Simulation summary

NbTiSi4 (space group C2/m); LDA; density of states within about 0.2 eV of the Fermi energy 0.499 states/eV per atom
γ-MoC (space group P-6m2); MS2; density of states within about 0.2 eV of the Fermi energy 0.199 states/eV per atom; average v_F 5.706 10⁵ m/s
PtCu (space group Pm-3m); r2SCAN; density of states within about 0.2 eV of the Fermi energy 1.207 states/eV per atom; average v_F 3.035 10⁵ m/s
Hf3VAl2C2 (space group P3m1); PBEsol (remark: doubtful: the average over energy may be far from the value at the Fermi level itself, and can even change the other way); density of states within about 0.2 eV of the Fermi energy 0.458 states/eV per atom
HfZrTi2N4 (space group Pmm2); optB86b-vdW; density of states within about 0.2 eV of the Fermi energy 0.288 states/eV per atom
Y3Co2Ga (space group P4/mmm), biaxial ε_∥ = -0.75%, (001) plane; HSE06; density of states within about 0.2 eV of the Fermi energy 0.403 states/eV per atom; spin polarization near the Fermi level 4.32 %; maximum atom-resolved spin moment 1.685 μB; energy difference ΔE with respect to the unstrained lattice 1.130 meV/atom; avg. in-plane stress (+ = tension) -1.008 GPa
IrRh2Ga3 (space group P4/mmm); LDA (VWN); density of states within about 0.2 eV of the Fermi energy 0.386 states/eV per atom
Ti7Cr (space group Cmmm); MS1; density of states within about 0.2 eV of the Fermi energy 1.301 states/eV per atom
CuGa7 (space group Fm-3m), in the unit cell of AgGa7; PBEsol; density of states within about 0.2 eV of the Fermi energy 0.344 states/eV per atom
NiSi (space group Pmmn); MN12-SX; density of states within about 0.2 eV of the Fermi energy 0.191 states/eV per atom; average v_F 7.741 10⁵ m/s
TiRu2RhAl2 (space group Cmmm), -1.2% [010] uniaxial strain; AM05; density of states within about 0.2 eV of the Fermi energy 0.428 states/eV per atom
CaZnAl (space group P-62m); LDA; density of states within about 0.2 eV of the Fermi energy 0.466 states/eV per atom